compound & symmetry & system & theory & result \\
\hline
Ag2ZnSiS4 & I-42m & - & HSE06 & ΔH_f -0.58 eV/atom \\
PdIn & Pm-3m & +1% biaxial strain in the (111) plane & r²SCAN+rVV10 & D(E) averaged from about 0.2 eV below to about 0.2 eV above E_F 0.314 states/eV per atom; average Fermi velocity 11.05 10⁵ m/s; energy relative to the unstrained structure 1.823 meV atom⁻¹; avg. in-plane stress (+ = tension) 1.967 GPa \\